CaSnZnCdO4 [Pm]
functional: r2SCAN meta-GGA
remark: doubtful: the cell and its end members may not have kept one structure
excess enthalpy over a mechanical mixture of Pmm2 CaSnZn₂O₄ and Pmm2 CaSnCd₂O₄: -35.87 meV atom⁻¹